rev-vdW-DF2 run on oxygen-assisted abstraction (CH3)2NNH2* + O* → CH3N(CH2)NH2* + OH* on Ru(0001) precovered with 9.8 O per nm², in-plane cell area 1.02 nm² (remark: this method missed its lab check on clean surfaces' barriers) finished: energy barrier measured from the isolated adsorbed reactants = 1.24 eV, E_TS(covered) − E_TS(clean), both relative to the gas phase = 0.60 eV
rev-vdW-DF2 run on MoBr4* + Si* → MoBr3* + SiBr* at the Si-terminated (10-11) facet of hexagonal MoSi2 (remark: this method missed its lab check; the surface itself rearranges; a much lower path may exist; further bonds break past the saddle) finished: energy barrier measured from the isolated adsorbed reactants = 1.50 eV
r²SCAN+rVV10//rev-vdW-DF2 run on surface step CH2CH* + O* → CH2C* + OH* on the (100) face of rhodium (remark: the same calculation in rev-vdW-DF2 missed its lab check) finished: energy barrier measured from the isolated adsorbed reactants = 1.04 eV
optB88-vdW//rev-vdW-DF2 run on the reaction AlH(CH3)2Cl* + Cu* → Al(CH3)2Cl* + CuH* on Al/Cu-terminated θ-CuAl2(101) (remark: the same calculation in rev-vdW-DF2 missed its lab check; a bond is so stretched that an adsorbate may be little more than its pieces; the saddle has no imaginary mode on a rigid slab) finished: energy barrier measured from the isolated adsorbed reactants = 0.32 eV